Mg3As2 (#137), neutral As vacancy defect (VAs) (site 2 of 3), calculated in a cell of 40 atoms by HSE06 (remark: doubtful) → net μ_spin per cell 0.000 Bohr magnetons, largest local magnetic moment (spin contribution) 0.000 Bohr magnetons
Al2SiO5 (Cmcm), (001) surface, 9.1 Å film by HSE06@PBE → IP 9.3 eV
WTi5C6 (#2), substitutional B on the C site (BC) (next to 4 Ti and 2 W), 1 of 18 replaced by LDA → lattice parameter a 3.023 angstrom, b-axis lattice constant 6.053 angstrom, c lattice constant 6.747 angstrom, average distance from the dopant site to its 6 nearest neighbors 2.172 angstrom, ΔV_atom/V_atom 0.541 %
Cu2InAlO4 (#58), neutral In vacancy defect (VIn), calculated in a cell of 32 atoms by PBE → net μ_spin per cell 3 Bohr magnetons, largest local magnetic moment (spin contribution) 0.281 Bohr magnetons
Janus SnSSe (P3m1), sheet, 1 layer by PBE+D3(BJ) (remark: doubtful) → IP 6.3 eV
WZr3S2Se6 (#156), neutral Se vacancy defect (VSe) (site 6 of 6), calculated in a cell of 36 atoms by rVV10 → average outward breathing displacement of the defect's nearest neighbours 0.311 angstrom, max. displacement of host atoms 1.530 angstrom
Ti2HfCN2 (#44) by SevenNet-0 (machine-learned potential) → formation energy from the elements -1.5 eV atom⁻¹
B1 ZrN, (0 0 1) slab, 15.9 Å thin film by PBE (remark: doubtful: it includes the strain energy of another functional's geometry) → surface energy per unit area 1.4 J/m²
GdScSi2 (#38), (0 1 0) slab, 12.5 Å thin film by r2SCAN → electron work function 3.5 eV
Fe2NiO3, slab cut parallel to the (001) plane, thickness ~13 Å, Cu replacing the outermost Fe atoms by PBEsol → electron work function 4.7 eV
Ti2PtNiSi2 (#31), (1 0 0) slab, 3.7 Å thin film by r2SCAN → electron work function 4.4 eV
TaSeTe (#187), substitutional Nb on the Ta site (NbTa) (next to 6 Te), 1 of 8 replaced by rev-vdW-DF2 → substitution energy -0.4 eV
W2SSe3 (#156), neutral Se-on-W antisite (SeW) (next to 6 Se), calculated in a cell of 24 atoms by PBE+D3(BJ) → average outward breathing displacement of the defect's nearest neighbours 0.083 angstrom, max. displacement of host atoms 0.164 angstrom
AgNiSn2 (#164) by WC → near-Fermi-level density of states (DOS, window half-width ≈ 0.2 eV) 0.451 states/eV per atom, average electron speed at the Fermi level 7.462 10⁵ m/s
Pt3GeSi (#63), substitutional Sn on the Ge site (SnGe), 1 of 6 replaced by PBE → substitution energy 0.2 eV
Pd2GeSi (#31), (1 0 0) slab, 6.9 Å thin film by LDA → calculated band-gap energy 0.0 eV